Simulation summary

1. Ge2LaTeY2 (Pmmn, #59): r2SCAN volume 26.7 Å³ per atom
2. Be3ScN3 (P63/mmc): r2SCAN volume 8.1 Å³ per atom
3. AgMoO8TeV (P-1, #2): r2SCAN volume 15.6 Å³ per atom
4. CaCd2Zn3 (Cmmm, #65): r2SCAN density 6.41 g/cm³, energy above competing phases 47 meV/atom, cohesive energy 1.65 eV/atom, states at Fermi level 0.35 per eV per atom
5. LaSbSe2Sr4Te2 (R3m, #160): G0W0 with spin-orbit coupling calculated band gap 1.46 eV
6. AgAlTe4Zn2 (101) (I-42m, #121): r2SCAN surface energy 0.37 J/m²
7. MgSc2Te4 (Pnma, #62): r2SCAN+rVV10 density 4.85 g/cm³, energy above competing phases 45 meV/atom, cohesive energy 4.17 eV/atom
8. LaLi3N2 (110) (I-42d, #122): r2SCAN ionization potential 2.75 eV
9. BiKPb2Se4 (C2/m, #12): HSE06 with spin-orbit coupling calculated band gap 0.62 eV
10. Be2GaGeN5Si (C222, #21): r2SCAN density 4.64 g/cm³, energy above competing phases 33 meV/atom, cohesive energy 5.26 eV/atom
11. AgIn5Rh4 (210) (P4/m, #83): r2SCAN+rVV10 surface energy 1.34 J/m²
12. ordered Sc2Se2.5S0.5 (F222, #22): r2SCAN+rVV10 energy of formation -2.01 eV per atom
13. Cu2FeGaO4 (P2/m, #10): r2SCAN density 5.91 g/cm³, energy above competing phases 25 meV/atom, cohesive energy 4.69 eV/atom
14. CdCsPSe2Th (Cmcm, #63): r2SCAN electronic permittivity by r2SCAN 6.09
15. silicon disulfide (SiS2) (Fdd2, #43): DD-r2SCANH excess of the least direct gap over the band gap by DD-r2SCANH 0.12 eV
16. BaPd2Sn (201) (Pnma, #62): r2SCAN surface energy 0.78 J/m²
17. Ba7Bi3KTe3 (R3, #146), neutral Te vacancy (V(Te)), tellurium chemical potential at its upper limit: r2SCAN+rVV10 defect formation energy 4.63 eV
18. Si16Ta7W (I4/mmm, #139): r2SCAN energy of formation -0.37 eV per atom
19. zinc phosphorus trisulfide (Zn2P2S6) (C2/m, #12): HSE06 volume 22.6 Å³ per atom
20. LiBeGaAs2 (P-4m2): r2SCAN static permittivity that screens a point charge 12.9
21. Mn5Co4Au4Sn (Cmmm): r2SCAN bulk modulus 146 GPa
22. F6In2KNa (Pc, #7): r2SCAN+rVV10 hole self-trapping energy 1.57 eV, depth of the self-trapped hole's level 3.19 eV
23. Na3CuNb4O12 (P-1): r2SCAN bulk modulus 84 GPa
24. Ca4InLi2O8Tl (110) (P4mm, #99): r2SCAN+rVV10 semilocal electron affinity 3.13 eV, semilocal ionisation energy 3.80 eV
25. As2Na2Ti (Ibam, #72): r2SCAN+rVV10 bulk modulus 32 GPa
26. C2NRe6 (310) (Cmcm, #63): r2SCAN surface energy 3.26 J/m²
27. C6Ga5TeTi12 (P-6m2, #187): PBEsol volume 13.6 Å³ per atom
28. thallium metaphosphate (TlPO3) (P-42_1c, #114): HSE06 calculated least direct gap 4.62 eV, calculated band gap with spin-orbit coupling 4.32 eV, density 5.47 g/cm³, energy above competing phases -112 meV/atom
29. Bi2MgTe4 (Fd-3m, #227): r2SCAN+rVV10 shear modulus 11 GPa, Young's modulus 31 GPa
30. Ca3Al2Ge3O12 (Ia-3d): r2SCAN shear modulus 94 GPa, Young's modulus 234 GPa
31. AlInO3 (Pnma, #62): r2SCAN shear modulus 74 GPa, Young's modulus 192 GPa
32. CuRh2Te4 (C2/m, #12): r2SCAN+rVV10 volume 22.0 Å³ per atom